First-principles data

1. the gas-phase ion-pair formation e⁻ + GaCl2(OH) → GaCl(OH)⁺ + Cl⁻ + e⁻: ωB97M-V//ωB97X-D3(BJ) (remark: not checked against measurements) thermochemical threshold at 0 K 8.56 eV
2. dissociative ionization of gas-phase TaCl5(PH3) by electron impact to give TaCl4(PH3)⁺ + Cl + 2e⁻: B2GP-PLYP-D3(BJ)//ωB97X-D3(BJ) (remark: not checked against measurements) thermochemical threshold at 0 K 10.45 eV